First-principles data

[LAK] InPd3 [Pm-3m, cubic], r²SCAN geometry: ballistic conductance per unit area across the (001) plane = 0.709 ×10¹⁵ S/m², ballistic conductance per unit area across the (110) plane = 0.727 ×10¹⁵ S/m², ballistic conductance per unit area across the (111) plane = 0.723 ×10¹⁵ S/m²
[r²SCAN] K [Cmcm, orthorhombic], structure optimized with r2SCAN, axes chosen so that c > b > a (remark: in the main functional it relaxed into a higher symmetry): ballistic conductance per unit area across the (111) plane = 0.326 ×10¹⁵ S/m²
[r²SCAN + SOC] Ag2BiO3 [Pnna, orthorhombic], structure optimized with r2SCAN, axes chosen so that c > b > a (remark: its Fermi surface is small, so slight doping could change this greatly): ballistic conductance per unit area across the (001) plane = 0.0220 ×10¹⁵ S/m², ballistic conductance per unit area across the (100) plane = 0.0266 ×10¹⁵ S/m², ballistic conductance per unit area across the (010) plane = 0.0568 ×10¹⁵ S/m², ballistic conductance per unit area across the (110) plane = 0.0416 ×10¹⁵ S/m², ballistic conductance per unit area across the (101) plane = 0.0276 ×10¹⁵ S/m², ballistic conductance per unit area across the (011) plane = 0.0495 ×10¹⁵ S/m²
[r²SCAN + SOC] PRh2 [Fm-3m, cubic], r²SCAN geometry: ballistic conductance per unit area across the (001) plane = 0.798 ×10¹⁵ S/m², ballistic conductance per unit area across the (110) plane = 0.766 ×10¹⁵ S/m², ballistic conductance per unit area across the (111) plane = 0.778 ×10¹⁵ S/m²